Computed values

r2SCAN+rVV10 run on short-circuited Au(001)/KNbO3(001)/Au(001) capacitor with a tetragonal P4mm film, 17 cation planes thick, ending in NbO2, fcc Au strained to fit the film, abrupt single-domain model, at the interface that the polarization points toward (remark: not checked against measurements) finished: number of contacts from film Nb to electrode Au, normalized by interface area = 6.3 per nm², minimum d(Nb–Au) across the interface (film Nb, electrode Au) = 2.90 Å, average Nb–Au contact length (Nb in the film, Au in the electrode) = 2.90 Å